Calculated properties

DFT (PBEsol) gives triclinic Be2ZnCd3Te6 (space group No. 1) an a of 7.481 Å, a cell length b of 7.483 Å and a length of lattice vector c of 7.520 Å.
DFT (PBEsol) gives tetragonal Ba2SnTiO6 (space group No. 123) an a of 5.732 Å, a length of lattice vector c of 4.073 Å, a ρ_calc of 6.667 g cm⁻³, an average distance from each atom to its closest neighbor of 2.169 Å and a mean Ba–neighbor distance (12 nearest neighbors) of 2.871 Å.
DFT (PBEsol) predicts that monoclinic Cs2Ag4Cl4IBr (space group No. 6) has an a of 7.740 Å, a cell length b of 5.754 Å, a length of lattice vector c of 8.818 Å, a ρ_calc of 4.662 g cm⁻³, an average distance from each atom to its closest neighbor of 2.742 Å and a conventional unit-cell parameter β of 108.4 deg.
DFT (PBE) gives a Sn dopant on an Al site (site 1 of 4) in monoclinic Al4Te2SeS (space group No. 6) (+0.5% biaxial strain in the (100) plane (indexed on the ordered cell), 12.5% Sn doping) an a of 6.359 Å, a cell length b of 3.997 Å, a length of lattice vector c of 9.571 Å, a ⟨d⟩ from the doped site to its 4 NNs of 2.715 Å and a lattice volume change on a per-atom basis of 3.786 %.